DFT results

crystal	space group	system	functional	remark	initial-state Zn 2p binding-energy shift from the perfect crystal (mean over 2 atoms 2.9 Å from the defect's centre) [eV]	initial-state Zn 2p binding-energy shift from the perfect crystal (one atom 3.0 Å from the defect's centre) [eV]	initial-state Zn 2p binding-energy shift from the perfect crystal (one atom 3.1 Å from the defect's centre) [eV]	initial-state Zn 2p binding-energy shift from the perfect crystal (mean over 2 atoms 3.4 Å from the defect's centre) [eV]
wurtzite ZnO	P63mc	Na on Zn's site next to a vacancy of O, charge +1	r²SCAN	such values missed their lab check, which had only other elements	1.69	1.43	0.29	0.13